TASK run on O vacancy near the SiO2/4H-SiC(11-20) interface, at a depth of 4.0 Å in amorphous SiO2 from interface 2, 2-fold coordinated by Si (remark: one site in one model; shallow levels aren't counted) finished: equilibrium charge state for EF = E_VBM of 4H-SiC = 2 e, lowest-formation-energy charge state at the 4H-SiC conduction band minimum = 0.00 e